Within optB86b-vdW, a 5-layer stack of BN in Ab Bc Ab Ba Ac stacking (registry given bottom first, anions in caps) (remark: not checked against measurements) is found to have a site-averaged electrostatic potential difference φ_2 − φ_1 (layers indexed bottom to top) of 156.8 mV, a site-averaged electrostatic potential difference φ_3 − φ_2 (layers indexed bottom to top) of -135.1 mV, a site-averaged electrostatic potential difference φ_4 − φ_3 (layers indexed bottom to top) of -1.1 mV and a site-averaged electrostatic potential difference φ_5 − φ_4 (layers indexed bottom to top) of 114.4 mV.
4-layer WSe₂ with AbA CaC AbA BaB stacking (registry given bottom first, anions in caps) was studied in LDA (remark: not checked against measurements), where its site-averaged electrostatic potential difference φ_2 − φ_1 (layers indexed bottom to top) equals 75.8 mV, its site-averaged electrostatic potential difference φ_3 − φ_2 (layers indexed bottom to top) equals -62.1 mV and its site-averaged electrostatic potential difference φ_4 − φ_3 (layers indexed bottom to top) equals -14.4 mV.